r2SCAN with spin–orbit coupling gives MgWO4 (space group #15) a valence spin splitting of 0.00 meV, a valence spin splitting coefficient α of 0.00 eV Å, a conduction spin splitting of 0.00 meV and a conduction spin splitting coefficient α of 0.00 eV Å.